Simulation summary

Calculations on FeGaB (space group P-6m2, no. 187) with PET-OMat, harmonic, on a structure that the potential relaxed and DFT didn't yield a lowest optical phonon at Γ (negative if imaginary) by a learned potential of 69 cm⁻¹, a highest phonon at Γ without the LO shift by a learned potential of 965 cm⁻¹, a lowest phonon among the waves that double the cell (negative if imaginary) by a learned potential of 33 cm⁻¹, a most imaginary phonon (negative, or 0 if there is none) by a learned potential of 0 cm⁻¹, a top of the phonon spectrum by a learned potential of 1019 cm⁻¹ and a mean phonon frequency by a learned potential of 331 cm⁻¹. Calculations on PoTeSe (space group P2₁/m, no. 11) with rev-vdW-DF2 yield a volume of 31 Å³ per atom.